Computed values

LiYOTe [P3m1] was studied in MACE-MPA-0 (machine-learned potential), where its volume per atom equals 21.2 Å3/atom.